Calculations on BeO with 41.7% cation-site Zn doping in the layered-hexagonal (h-BN-type) phase, layers held planar (zero stress, one Be28Zn20O48 special quasirandom structure (SQS)) with DFT-LDA (remark: not checked against measurements) yield a lattice constant a of 2.977 Å and a lattice constant c of 4.574 Å. Calculations on Cd-substituted ZnS in the rocksalt structure (Cd cation-site fraction 41.7%) (zero stress, one Zn28Cd20S48 special quasirandom structure (SQS)) with r2SCAN+rVV10 (remark: not checked against measurements) yield a lattice constant a of 5.306 Å. Calculations on layered hexagonal (held flat) Al0.67Sc0.33N with Zn on 4.17% of the cation sites and O on 4.17% of the anion sites (stress-free, one quasi-random Al30Sc16Zn2N46O2 cell) with r2SCAN meta-GGA (remark: not checked against measurements) yield a lattice constant a of 3.432 Å and a lattice constant c of 4.321 Å. With DFT (PBEsol), we obtain for the polar Pca2₁ phase of ZrO2 with 3.12 cat.% Zn and compensating vacancies on 1.56% of O sites ((001) thin film under +2% biaxial strain, one quasirandom Zr31ZnO63 supercell) (remark: not checked against measurements) a lattice constant a of 5.356 Å, a lattice constant b of 5.150 Å and a lattice constant c of 5.023 Å. Calculations on Be/Si co-doped rocksalt GaN with 16.7% Be and 16.7% Si on the cation sites (zero stress, one Ga32Be8Si8N48 special quasirandom structure (SQS)) with r2SCAN meta-GGA (remark: not checked against measurements) yield a lattice constant a of 4.158 Å. Calculations on Co-substituted ZnO in the rocksalt structure (Co cation-site fraction 16.7%) (zero stress, one Zn40Co8O48 special quasirandom structure (SQS)) with r2SCAN meta-GGA (remark: not checked against measurements) yield a lattice constant a of 4.264 Å. Calculations on layered hexagonal GaN alloyed with Ca and Ti (8.33% and 8.33% of the cation sublattice, respectively), flat layers imposed (epitaxially strained to the (0001) plane of the wurtzite phase at +2% biaxial strain, single Ga40Ca4Ti4N48 SQS) with DFT (PBEsol) (remark: not checked against measurements) yield a lattice constant a of 3.307 Å and a lattice constant c of 4.779 Å. Calculations on perovskite-structured NaTaO3 (epitaxial (110) film, 0% in-plane biaxial strain, P-1 symmetry, axes a_pc ≤ b_pc) with DFT (PBEsol) (remark: not checked against measurements) yield a lattice constant a of 3.888 Å, a lattice constant b of 3.895 Å, a lattice constant c of 3.890 Å, a volume per formula unit of 58.91 Å³, a mean bond angle at the anions that join octahedra of 158.2 degrees and a largest deviation of a cell angle from 90° of 0.3 degrees. Calculations on perovskite BaTiO3 with 1 Mg substituting for Ti and 1 O vacancy per 8 formula units (zero-stress geometry with Cm symmetry, lowest-energy atomic arrangement found, axes chosen so that a_pc ≤ b_pc ≤ c_pc) with r2SCAN+rVV10 (remark: not checked against measurements) yield a lattice constant a of 3.988 Å, a lattice constant b of 3.988 Å, a lattice constant c of 4.053 Å, a volume per formula unit of 64.46 Å³, a mean bond angle at the anions that join octahedra of 172.5 degrees and a largest deviation of a cell angle from 90° of 0.1 degrees. With DFT (PBEsol), we obtain for rock-salt SrO with 1 Ba for Sr in 16 formula units (stress-free, space group Im-3m, pseudocubic axes a ≤ b ≤ c) (remark: not checked against measurements) a lattice constant a of 5.150 Å, a lattice constant b of 5.150 Å, a lattice constant c of 5.150 Å and a volume per formula unit of 34.15 Å³. With r2SCAN+rVV10, we obtain for the polar Pca2₁ phase of Hf0.25Zr0.75O2 with 6.25 cat.% Gd and compensating vacancies on 1.56% of O sites (zero stress, one Zr23Hf7Gd2O63 special quasirandom structure (SQS)) (remark: not checked against measurements) a lattice constant a of 5.279 Å, a lattice constant b of 5.069 Å and a lattice constant c of 5.105 Å. Calculations on a superlattice of alternating (111) layers of rock-salt MgO and ZnO (3/1 cation-plane sequence, zero-stress R-3m structure, pseudocubic axis convention a ≤ b ≤ c) with DFT-LDA (remark: not checked against measurements) yield a lattice constant a of 4.176 Å, a lattice constant b of 4.176 Å, a lattice constant c of 4.176 Å, a volume per formula unit of 18.21 Å³ and a largest deviation of a cell angle from 90° of 0.1 degrees.